Computed values

Ag3V [Pm-3m, no. 221] / HSE06 / frequency of the lowest Γ-point optical mode (negative values denote imaginary frequencies): 104.9 cm^-1
Cu4CaAs2 [R-3m, no. 166], applied [0001]–[1-100] shear of +6.75% / LDA / D(E) averaged from about 0.2 eV below to about 0.2 eV above EF: 0.203 states/eV per atom / strain energy: 6.123 meV/atom / shearing stress (τ): 1.896 GPa